Calculated properties

Crystal	Symmetry	Functional	Result
orthorhombic ZnAu3Y4	Pmm2, #25	r²SCAN	states at Fermi level with spin-orbit coupling 0.74 per eV per atom
tetragonal ordered AcMg0.75Cd0.25	P4/mmm, #123	r²SCAN	states at Fermi level with spin-orbit coupling 1.10 per eV per atom
tetragonal PdRh3Ba2Sb4	P-4m2, #115	r²SCAN	states at Fermi level with spin-orbit coupling 0.57 per eV per atom
orthorhombic Zn8Au2Co	Immm, #71	r²SCAN	states at Fermi level with spin-orbit coupling 0.26 per eV per atom
Sr2Pt3CuAl4	P-4m2	r²SCAN	states at Fermi level with spin-orbit coupling 0.48 per eV per atom
τ-Ni21Hf2B6	-	r²SCAN	states at Fermi level with spin-orbit coupling 0.65 per eV per atom; cohesive energy with spin-orbit coupling 5.38 eV/atom
monoclinic Sn3InPt2Ba2	Cm, #8	r²SCAN	states at Fermi level with spin-orbit coupling 0.38 per eV per atom
rhombohedral ZrPu3Na4S8	R-3m, #166	r²SCAN	states at Fermi level with spin-orbit coupling 0.74 per eV per atom
tetragonal Sn4Ag3MgSr2	P-4m2, #115	r²SCAN	states at Fermi level with spin-orbit coupling 0.41 per eV per atom
HfPdP	P-62m	r²SCAN	states at Fermi level with spin-orbit coupling 0.50 per eV per atom
CaEuRh2Sn4	Amm2	r²SCAN	states at Fermi level with spin-orbit coupling 0.53 per eV per atom
CrTa3Se6	P6322	r²SCAN	states at Fermi level with spin-orbit coupling 0.29 per eV per atom